InTeS (Cmcm), at 4.5 GPa by hybrid DFT (HSE06) => average volume per atom 24.4 Å3/atom